{"formula": "tetragonal BiGa2Zn2", "sg": "I4/mmm", "xc": "r²SCAN", "average Bader charge of Zn [e]": -0.07, "average Bader charge of Ga [e]": 0.01, "average Bader charge of Bi [e]": 0.11}
{"formula": "orthorhombic AuCu4Ga2", "sg": "Immm", "xc": "r²SCAN", "average Bader charge of Cu [e]": -0.04, "average Bader charge of Au [e]": -0.57, "average Bader charge of Ga [e]": 0.36}
{"formula": "rhombohedral CuInO3", "sg": "R3m", "xc": "r²SCAN", "average Bader charge of Cu [e]": 1.33, "average Bader charge of In [e]": 1.99, "average Bader charge of O [e]": -1.10}
{"formula": "monoclinic I5Sr5Tl", "sg": "C2/m", "xc": "r²SCAN+rVV10", "average Bader charge of Tl [e]": -2.73, "average Bader charge of Sr [e]": 1.42, "average Bader charge of I [e]": -0.88}
{"formula": "orthorhombic Au5GaSc6", "sg": "Cmmm", "xc": "r²SCAN", "average Bader charge of Sc [e]": 1.62, "average Bader charge of Au [e]": -1.74, "average Bader charge of Ga [e]": -1.05}
{"formula": "monoclinic AgCa2O6Ta", "sg": "P2_1/m", "xc": "r²SCAN", "average Bader charge of Ag [e]": 1.17, "average Bader charge of Ca [e]": 1.61, "average Bader charge of Ta [e]": 2.99, "average Bader charge of O [e]": -1.23}
{"formula": "tetragonal InMgO4Rh", "sg": "P4_122", "xc": "r²SCAN", "average Bader charge of Mg [e]": 1.76, "average Bader charge of In [e]": 1.84, "average Bader charge of Rh [e]": 1.36, "average Bader charge of O [e]": -1.24}
{"formula": "tetragonal AlIn3Mg12", "sg": "P4/mmm", "xc": "r²SCAN", "average Bader charge of Mg [e]": 1.15, "average Bader charge of In [e]": -3.32, "average Bader charge of Al [e]": -3.84}
{"formula": "La4IrTe3", "sg": "P2/c", "xc": "r²SCAN+rVV10", "average Bader charge of La [e]": 1.53, "average Bader charge of Ir [e]": -2.20, "average Bader charge of Te [e]": -1.31}
{"formula": "monoclinic AcO5TaZn", "sg": "C2/c", "xc": "r²SCAN", "average Bader charge of Zn [e]": 1.31, "average Bader charge of Ac [e]": 2.35, "average Bader charge of Ta [e]": 3.03, "average Bader charge of O [e]": -1.34}
{"formula": "Zr4Rh7Si6", "sg": "Im-3m", "xc": "r²SCAN", "average Bader charge of Zr [e]": 1.78, "average Bader charge of Rh [e]": -1.06, "average Bader charge of Si [e]": 0.05}
{"formula": "La2Pd3AgSi4", "sg": "P-4m2", "xc": "r²SCAN", "average Bader charge of La [e]": 1.58, "average Bader charge of Pd [e]": -1.04, "average Bader charge of Ag [e]": -0.43, "average Bader charge of Si [e]": 0.09}
{"formula": "tetragonal In5PdZr", "sg": "P4/mmm", "xc": "r²SCAN", "average Bader charge of Zr [e]": 1.19, "average Bader charge of Pd [e]": -0.83, "average Bader charge of In [e]": -0.07}
{"formula": "tetragonal AlIrSi2Sr", "sg": "I-4m2", "xc": "r²SCAN", "average Bader charge of Sr [e]": 1.32, "average Bader charge of Ir [e]": -1.70, "average Bader charge of Al [e]": 1.98, "average Bader charge of Si [e]": -0.80}
{"formula": "orthorhombic Ba3Sn5", "sg": "Cmcm", "xc": "r²SCAN", "average Bader charge of Ba [e]": 1.21, "average Bader charge of Sn [e]": -0.73}
{"formula": "Ba6Au2TlI3", "sg": "C2/m", "xc": "r²SCAN+rVV10", "average Bader charge of Ba [e]": 1.25, "average Bader charge of Au [e]": -1.60, "average Bader charge of Tl [e]": -1.66, "average Bader charge of I [e]": -0.87}